Compound & Symmetry & Case & Functional & Remark & top zone-centre optical mode [1/cm] \\
\hline
NiPdIn$_{4}$ & #123 & - & DFT-PBEsol & without LO-TO splitting & 187 \\
SrPb$_{2}$SnTe$_{4}$ & #10 & constrained to the CaPb$_{2}$SnTe$_{4}$ lattice & SevenNet-l3i5 (machine-learned potential) & without LO-TO splitting & 119 \\
Cs$_{2}$TlInI$_{4}$ & #10 & - & DFT-HSE06 & without LO-TO splitting & 66 \\
Rb$_{2}$KPdCl$_{5}$F & #8 & - & SevenNet-l3i5 (machine-learned potential) & without LO-TO splitting & 412 \\